Calculated properties

- Li₃ClIBr (space group Cc): r2SCAN mean bond length at the I site for 4-fold coordination 2.754 Å, mean bond length at the Br site for 4-fold coordination 2.543 Å